Calculated properties

[PBEsol] Al₃Co₆Y₂B (No. 187), uniaxial strain ε = -3% along [0001] (remark: doubtful): net spin moment = 0.00 μB/atom
[PBEsol] Pt₂MnSc (No. 123): net spin moment = 0.97 μB/atom
[LDA] InCoTiHf (No. 99): net spin moment = 0.00 μB/atom
[r2SCAN] InFeZr₂ (No. 123) (remark: doubtful: it relaxed to a cell whose proportions differ from the given one's by over 8%): net spin moment = 0.23 μB/atom
[SCAN] PbCo₂Nb (No. 225), keeping the NbCo₂Sn lattice: net spin moment = 0.75 μB/atom
[LDA] RuTi2O6 (P312): net spin moment = 0.19 μB/atom
[HSE06] BaYFe2O5 (P4/mmm) (remark: not the ground state): net spin moment = 1.00 μB/atom
[r2SCAN] NiTa2F12 (P-1): net spin moment = 0.13 μB/atom
[MS-PBEl] Ni₂Pt₅ (No. 139): net spin moment = 0.30 μB/atom
[BLYP] Zn₃NiMn₂ (No. 123): net spin moment = 0.94 μB/atom
[r2SCAN] SnCo₇FeTa₃ (No. 160), at 12 gigapascals: net spin moment = 0.54 μB/atom
[HSE03] AuCr₃ (No. 223), keeping the V₃Au lattice: net spin moment = 2.23 μB/atom
[PBEsol] HfFeMnSi₂ (No. 119): net spin moment = 0.59 μB/atom
[PBEsol+U] TaV2MoO6 (R3), +0.8% biaxial strain in the (0001) plane (remark: doubtful: the cells may differ in a second way, such as a distortion that only some of them made, so their differences needn't come from the stated change): net spin moment = 0.50 μB/atom
[LDA] AuIr₂CoY₂ (No. 12): net spin moment = 0.24 μB/atom
[r2SCAN] O'3-NaNiO2 (C2/m), +0.75% biaxial strain in the (001) plane: net spin moment = 0.25 μB/atom